Li3LaBi2 in P-3m1, (10-10) surface plane, film thickness 16.2 Å / PBEsol / E_surf 0.90 J m⁻²
Li2MnO2 in P-3m1, (0001) surface, 5.2 Å film / PBEsol+U / largest local magnetic moment (spin contribution) 4.548 Bohr magnetons